Simulation summary

Calculations on cubic Rb$_{2}$PdAuF$_{6}$ (Fm-3m) with DFT-PBEsol yield a formation energy from the elements of -1.7 eV atom⁻¹.
Calculations on orthorhombic Ca$_{3}$TaN$_{3}$ (Cmcm) with SG4 (remark: doubtful: it includes the strain energy of another functional's geometry) yield a formation energy from the elements of -1.0 eV atom⁻¹.
With rSCAN, we obtain for rhombohedral Ti$_{2}$AlN (R3m) a formation energy from the elements of -1.3 eV atom⁻¹.
With DFT-PBEsol, we obtain for rhombohedral NaPrSe$_{2}$ (R-3m) a formation energy from the elements of -1.6 eV atom⁻¹.
With MACE-MPA-0 (machine-learned potential), we obtain for tetragonal Nb$_{5}$Ru$_{3}$ (P4/mmm) a formation energy from the elements of -0.2 eV atom⁻¹.
With DFT-r2SCAN, we obtain for trigonal SrCaCd$_{2}$Sn$_{2}$ (P3m1) a formation energy from the elements of -0.6 eV atom⁻¹.
With DFT-HSE06, we obtain for rhombohedral Cs$_{2}$Na$_{2}$HgAs$_{2}$ (R-3m) a formation energy from the elements of -0.4 eV atom⁻¹.
With r2SCAN+D3(BJ), we obtain for orthorhombic Rb$_{2}$K$_{2}$Sr$_{3}$CaSb$_{4}$ (Fmm2) (remark: doubtful: it includes the strain energy of another functional's geometry) a formation energy from the elements of -1.0 eV atom⁻¹.
Calculations on trigonal In$_{6}$P$_{2}$AsSb$_{3}$ (P3m1) with DFT-PBEsol yield a formation energy from the elements of -0.1 eV atom⁻¹.
With DFT-PBEsol, we obtain for orthorhombic Sr$_{2}$ZnSbAs (Cmc2$_{1}$) a formation energy from the elements of -0.9 eV atom⁻¹.
With DFT (LDA), we obtain for Hf3InN (Pmmm) (remark: doubtful: it includes the strain energy of another functional's geometry) a formation energy from the elements of -1.0 eV atom⁻¹.
Calculations on rhombohedral Zn$_{2}$RuGa$_{3}$ (R-3m) with DFT-PBEsol yield a formation energy from the elements of 0.0 eV atom⁻¹.
With RPA@r2SCAN, we obtain for trigonal Ge$_{2}$SSe$_{2}$Te (P3m1) a formation energy from the elements of -0.1 eV atom⁻¹.
Calculations on tetragonal TiRhAl$_{5}$ (P4/mmm) with DFT (LDA) yield a formation energy from the elements of -0.6 eV atom⁻¹.
Calculations on orthorhombic BaCa$_{3}$Se$_{4}$ (Cmmm) with r2SCAN+rVV10 yield a formation energy from the elements of -2.3 eV atom⁻¹.
With LAK, we obtain for cubic Sr$_{2}$LaFeO$_{6}$ (Fm-3m) (remark: not the ground state) a formation energy from the elements of -2.6 eV atom⁻¹.